Simulation summary

| formula | system | theory | remark | result |
|---|---|---|---|---|
| low-density a-InGaZnO4 (ρ = 4.75 g/cm³) | O atom (bonded to 2 Ga and 1 Zn; 3.77 Å from the defect) at an O vacancy (charge +2; the missing O was bonded to 1 In, 1 Ga and 1 Zn; nearest metals Zn at 2.0 Å, In at 2.3 Å, Ga at 2.9 Å, Zn at 3.2 Å and Ga at 3.3 Å) | HSE06 on r2SCAN geometries | such values missed their lab check; a learned potential made the glass | ¹⁷O quadrupole coupling constant (C_Q) 5.78 MHz |
| amorphous indium zinc oxide with an atomic In:Zn ratio of 2:1 | O atom (bonded to 2 In and 1 Zn at 1.93 to 2.24 Å), sample 2, generated by quenching, no defect introduced | r²SCAN | such values missed their lab check; a learned potential made the glass | ¹⁷O quadrupole coupling constant (C_Q) 5.30 MHz; quadrupole asymmetry parameter η 0.26 |
| amorphous In-Ga-Zn-O (In:Ga:Zn = 2:1:2) | O atom (bonded to 2 In and 1 Ga; 2.69 Å from the defect) at interstitial H (charge -1; as H on metal; nearest metals Ga at 1.6 Å, Ga at 2.1 Å, Zn at 2.9 Å, Ga at 3.2 Å and Ga at 3.2 Å) | LAK on r2SCAN geometries | such values missed their lab check; a learned potential made the glass; usually not the lowest form at this charge | ¹⁷O quadrupole coupling constant (C_Q) 5.29 MHz |
| amorphous In-Ga-Zn-O (In:Ga:Zn = 1:2:1) | O atom (bonded to 1 In and 3 Ga at 1.84 to 2.39 Å), sample 3, generated by quenching, no defect introduced | r2SCAN with semicore states | such values missed their lab check; a learned potential made the glass | ¹⁷O quadrupole coupling constant (C_Q) 3.05 MHz |